Calculated properties

Calculations on Fe$_{2}$CoGe (space group No. 123) (-1% (100) biaxial strain) with HISS yield a theoretical bandgap of 0.00 eV.

Calculations on Rb2TeBr4 (space group I4/mmm) (on the lattice of Rb2SeBr4) with GW (G0W0 from PBEsol) yield a theoretical bandgap of 3.80 eV.

With BEEF-vdW, we obtain for Y$_{2}$Zn$_{2}$NiPtGe$_{4}$ (space group No. 21) a theoretical bandgap of 0.00 eV.

Calculations on Al4AsP3 (space group P3m1) with GW (G0W0 from PBEsol) yield a theoretical bandgap of 2.36 eV.

In the lab, LaRhP (I41md) shows a band gap of 0 eV (a metal, no gap). With SCAN, we obtain for LaRhP (space group No. 194) a theoretical bandgap of 0.00 eV.

With HISS, we obtain for Ga$_{6}$PAs$_{4}$Sb (space group No. 156) a theoretical bandgap of 0.75 eV.

With HSE06, we obtain for Sc$_{3}$PdAl$_{3}$Si$_{2}$ (space group No. 189) a theoretical bandgap of 0.00 eV.

Calculations on PbGeSi3 (space group R3m) with AM05 yield a theoretical bandgap of 0.00 eV.

With DD-r2SCANH, we obtain for Zn$_{4}$As$_{2}$IBr (space group No. 82) (-0.8% (100) biaxial strain) a theoretical bandgap of 2.56 eV.

With LDA, we obtain for CdN$_{6}$ (space group No. 5) (uniaxially strained by +2.4% along [100]) a theoretical bandgap of 1.63 eV.

With MGGAC, we obtain for Pb$_{6}$S$_{2}$Se$_{3}$Te (space group No. 12) a theoretical bandgap of 0.60 eV.

Calculations on Sr2Ca4TeSe4S (space group C2) with DD-RSH-CAM+SOC yield a theoretical bandgap of 3.20 eV.